Calculations on Y2In2Al in C2/m with r2SCAN meta-GGA yield a density of electronic states at εF of 0.62 per eV per atom.